| compound | symmetry | method | remark | formation energy [eV per atom] |
|---|---|---|---|---|
| HfCu₂Ba₂SeS₄ | C2/m, monoclinic | WC | doubtful: it includes the strain energy of another functional's geometry | -1.53 |